[HSE] MnPtSbO6 (C2/c, no. 15): theoretical energy gap = 1.5 eV
[r2SCAN+rVV10] CsLuS2 (P6_3/mmc, no. 194): modulus of rigidity (G) = 30.8 GPa, E-modulus = 76.7 GPa, Poisson ratio (ν) = 0.24, theoretical density = 5.67 g/cm3, bulk modulus (K) = 49.9 GPa, universal anisotropy = 0.05